Calculated properties

| Crystal | Symmetry | System | Theory | Remark | Result |
|---|---|---|---|---|---|
| bare Ru(0001) surface | - | reaction Ti(NMe2)4 → C8H23N4Ti* + H* (by C-H scission; Ti(NMe2)4 = tetrakis(dimethylamido)titanium) at a full inhibitor layer of butanethiol (bound by BuSH → C4H9S* + ½ H2; 5.7 per nm²), less one molecule per cell,, supercell area of 1.57 nm² | r2SCAN+rVV10 | not checked against measurements; an unconfirmed saddle | transition-state energy (relative to the separated reactants) 1.56 eV; activation barrier (from the adsorbed state) 2.20 eV; shift of the transition-state energy by the inhibitor (inhibited less uninhibited surface, each at its best site) 4.91 eV |
| CH2CHCHO adsorbed on Cu(111) | - | - | detailed balance with unit sticking on r2SCAN+rVV10//rev-vdW-DF2 | the same calculation in rev-vdW-DF2 missed its lab check on binding energies | log10 of the desorption rate constant in s⁻¹ (200 °C) 4.4; log10 of the desorption rate constant in s⁻¹ (300 °C) 6.7; log10 of the desorption rate constant in s⁻¹ (400 °C) 8.3 |
| fluorine adatom on the (111) face of NiSi with both nickel and silicon in the terminating layer | - | - | RPBE//rev-vdW-DF2 | the same calculation in rev-vdW-DF2 missed its lab check | adsorption energy (negative if bound) -5.22 eV; formation energy (against HF(g) and H2(g)) -1.54 eV |
| Nb2InC MAX phase | No. 194 | r2SCAN lattice parameters and atomic positions | LAK + Boltzmann transport with a constant mean free path | the same calculation in r2SCAN missed its lab check | apparent carrier density from the size of the mean Hall coefficient at 295 K 14.5 ×10²² cm⁻³; Hall mobility at 295 K per nm of mean free path 0.289 cm²/(V s) |